DFT results

Re<sub>i</sub> in diamond cubic silicon (space group Fd-3m) (charge -1, spin 1, about Td symmetry, nucleus: Si with 4 Si at 2.31 to 2.39 Å and 1 Re at 2.46 Å, 2.46 Å from the atom with the most spin, mean of 4 alike) was studied in PBEsol on HSE06 geometries (remark: sensitive to the k-mesh; the isotropic part lacks core polarization), where its isotropic ²⁹Si hyperfine parameter A<sub>iso</sub> equals -5.55 MHz and its silicon-29 dipolar hyperfine coupling constant (A∥ − A<sub>iso</sub>)/2 equals 3.57 MHz.

The N<sub>i</sub>-N<sub>i</sub> associate in 4H-silicon carbide (4H polytype, charge -1, spin 1/2, about C1 symmetry, nucleus: Si with 4 C at 1.84 to 1.89 Å, 2.52 Å from the atom with the most spin) was studied in DD-PBE0 on HSE06 geometries (remark: this charge is never the stable one; the isotropic part lacks core polarization), where its isotropic ²⁹Si hyperfine parameter A<sub>iso</sub> equals -92.4 MHz and its silicon-29 dipolar hyperfine coupling constant (A∥ − A<sub>iso</sub>)/2 equals -9.22 MHz.

Within HSE06, H<sub>i</sub> in β-silicon nitride (space group P6<sub>3</sub>/m) (charge 0, spin 1/2, about C3h symmetry, nucleus: Si with 4 N at 1.73 to 1.74 Å, 3.06 Å from the atom with the most spin, mean of 6 alike) (remark: this charge is never the stable one; the isotropic part lacks core polarization) is found to have an isotropic ²⁹Si hyperfine parameter A<sub>iso</sub> of -0.23 MHz and a silicon-29 dipolar hyperfine coupling constant (A∥ − A<sub>iso</sub>)/2 of -0.60 MHz.

The H<sub>i</sub>-Va<sub>O</sub> associate in sinoite (disilicon dinitride oxide) (charge -2, spin 1/2, about C1 symmetry, nucleus: Si with 1 O at 1.64 Å and 3 N at 1.70 to 1.74 Å, 4.66 Å from the atom with the most spin) was studied in DD-PBE0 on HSE06 geometries (remark: the isotropic part lacks core polarization), where its isotropic ²⁹Si hyperfine parameter A<sub>iso</sub> equals -24.8 MHz and its silicon-29 dipolar hyperfine coupling constant (A∥ − A<sub>iso</sub>)/2 equals -1.72 MHz.

Within HSE06, Cr<sub>Si</sub> in alpha-quartz silicon dioxide (space group P3<sub>2</sub>21) (charge 0, spin 1, about C2 symmetry, nucleus: Si with 4 O at 1.61 to 1.62 Å, 3.13 Å from the atom with the most spin, mean of 2 alike, the lower in isotropic coupling's size of 2 such) (remark: the isotropic part lacks core polarization) is found to have an isotropic ²⁹Si hyperfine parameter A<sub>iso</sub> of -4.32 MHz and a silicon-29 dipolar hyperfine coupling constant (A∥ − A<sub>iso</sub>)/2 of -0.80 MHz.